Computed values

Calculations on an O atom (bonded to 1 In and 3 Ga; to 1 In and 2 Ga without the defect; 3.62 Å from the defect) at interstitial H (charge -1; as a hydroxyl; nearest metals Zn at 2.5 Å, In at 2.6 Å, In at 2.7 Å, In at 2.7 Å and In at 2.7 Å) in a-InGaZnO4 obtained at a quenching rate of 3 K ps⁻¹ with LAK on r2SCAN geometries (remark: such values missed their lab check; a learned potential made the glass; metals trap two of the electrons, and in HSE06 such forms are almost never as stable as charge +1; includes a lasting rearrangement of the glass) yield an electric quadrupole coupling constant C_Q of the O-17 nucleus of 2.15 MHz.
With r2SCAN meta-GGA, we obtain for an O atom (bonded to 2 In and 1 Zn; to 3 In and 1 Zn without the defect; 2.40 Å from the defect) at interstitial H (charge -1; as a hydroxyl; nearest metals In at 2.3 Å, Zn at 2.5 Å, In at 2.5 Å, In at 2.7 Å and Zn at 3.0 Å) in a-In–Ga–Zn–O with cation ratio In:Ga:Zn = 5:1:3 (remark: not checked against measurements; a learned potential made the glass; metals trap two of the electrons, and in HSE06 such forms are almost never as stable as charge +1; includes a lasting rearrangement of the glass; without the cell's charged background, about 0.2 eV higher per unit of positive charge; with the core hole its sign may differ) an initial-state O 1s core-level binding energy shift relative to the O average in the defect-free film of -0.27 eV and a ΔEB(O 1s, initial state) with respect to the same site in the defect-free cell of -0.64 eV.
With r2SCAN+rVV10, we obtain for the reaction NH3(g) → NH2* + H* (dissociative adsorption) at the two atoms of one dimer (bare Si and bare Si) on otherwise H-terminated 3C-SiC(001)-(2×1) surface (1.52 nm² surface cell) a zero-point vibrational contribution to the activation energy out of the adsorbed precursor state of -0.20 eV, a ZPE correction to the apparent activation barrier, measured from the separated reactants of -0.04 eV, a zero-point correction to E_ads before reaction of 0.16 eV and a change in the product's energy relative to the separated reactants on including ZPE of 0.03 eV.
Calculations on an O atom (bonded to 2 Ga and 2 Zn; 2.91 Å from the defect) at an O vacancy holding two H (charge +2; as one H on metal and a hydroxyl; the missing O was bonded to 2 Ga and 1 Zn; nearest metals Ga at 1.9 Å, Ga at 1.9 Å, Ga at 2.9 Å, Zn at 3.0 Å and Zn at 3.3 Å) in amorphous gallium-zinc oxide (1:2 Ga:Zn) with r2SCAN meta-GGA (remark: such values missed their lab check; a learned potential made the glass) yield an electric quadrupole coupling constant C_Q of the O-17 nucleus of 2.53 MHz and an EFG tensor asymmetry of 0.68.
With ωB97M-V/SMD//B3LYP-D4, we obtain for the 1st TS for Si-N cleavage with OH⁻(aq) as the etching species and the SiF3-N(CH3)SiH3 cluster standing in for SiCN (3 further explicit waters, etchant at 1 mol/L, associative path; at this point: Si-O forms and H transfer) a Wiberg bond order between the central Si and the leaving N of 0.82, an IAO charge on the central Si atom of 2.03 e, an IAO partial charge of the leaving nitrogen atom of -1.05 e and a Si-O WBO (bond being formed) of 0.12.
Calculations on a-Sn-Zn-O (Sn:Zn = 1:2) containing an H_i defect (sample average, EF set to the CBM, μ = ½E(H2)) with HISS (remark: a learned potential made the glass; not checked against measurements) yield a formation energy of the most favorable site in the +1 charge state of -0.83 eV and a lowest formation energy over sites at charge -1, considering only hydride configurations at -1 of 0.08 eV.
With PBE0-D3(BJ)//ωB97X-D3(BJ), we obtain for the gas-phase protolysis SiH3N(CH3)2 + CH3SH → SiH3SCH3 + HN(CH3)2 (remark: the same calculation in ωB97M-V missed its lab check on activation energies; part of the path wasn't followed, so the barrier may be higher) a ΔH‡(298 K) relative to separated reactants on the singlet surface of 47.6 kJ mol⁻¹.
Calculations on the (P_Ge + Al_Ge) complex in Ge (at the experimental lattice parameters, charge state 0, C_3v symmetry) with HSE06 hybrid DFT yield a P–Ge separation averaged over 3 neighbours of the defect's phosphorus atom (64-site supercell, single-k-point sampling) of 2.404 Å and an Al-P bond distance at the defect in the 64-site cell with one k-point of 2.416 Å.
With DFT-LDA, we obtain for rock-salt-structured BaO with Ba-site Ca substitution (1 in 16 f.u.) (unstressed R3m structure, pseudo-cubic axes ordered a ≤ b ≤ c) (remark: not checked against measurements; includes local shifts around the defects) a mean polar displacement Δ_Ba along a of 0.046 Å, an average polar displacement of Ba along b of 0.046 Å and a mean polar displacement Δ_Ba along c of 0.046 Å.
Calculations on a Ga atom (with a share of the trapped electrons; neighbours O at 1.86, 1.87 and 1.93 Å; nearest metal Ga at 2.47 Å; 1.64 Å from the defect) at an O vacancy holding one H (charge -1; as H on metal; the missing O was bonded to 1 In, 2 Ga and 1 Zn; nearest metals Ga at 1.6 Å, Ga at 1.8 Å, Zn at 2.5 Å, In at 2.8 Å and Ga at 3.3 Å) in a-In–Ga–Zn–O with cation ratio In:Ga:Zn = 2:3:1 with r2SCAN meta-GGA (remark: not checked against measurements; a learned potential made the glass; metals trap two of the electrons, and in HSE06 such forms are almost never as stable as charge +1; without the cell's charged background, about 0.2 eV higher per unit of positive charge; with the core hole its sign may differ) yield an initial-state Ga 1s core-level binding energy shift relative to the Ga average in the defect-free film of 0.21 eV and a ΔEB(Ga 1s, initial state) with respect to the same site in the defect-free cell of 0.15 eV.
With r2SCAN+rVV10, we obtain for the band of the antisymmetric C-H stretch of CH3 bonded to N (the lower in wavenumber of 2 such; 6 modes per cell) at the reacting site after the step Ge-O-H* + Hf(NMe2)4 → Ge-O-Hf(NMe2)3* + HNMe2 (earlier: GeCl4 binds at O-H and loses Cl as HCl, then H2O replaces the grafted group's Cl with OH, releasing HCl (three times)) on α-cristobalite SiO2(101) with a single-silanol density of 4.9 nm⁻² (cell area 1.6 nm²) (remark: not checked against measurements; the product may have lower forms) an integrated IR absorption intensity per cell, polarised along the surface normal of 110 km/mol.
Calculations on Cu substitution for Si at the (114)[1-10] symmetric tilt GB in C11b-type MoSi2 (solute on the Si site 1.6 Å away from the interface plane, boundary area of 0.81 nm² per solute atom) with r2SCAN meta-GGA (remark: not checked against measurements) yield a segregation energy from substitutional solution in the MoSi2 bulk (negative when the solute is bound) of -0.69 eV.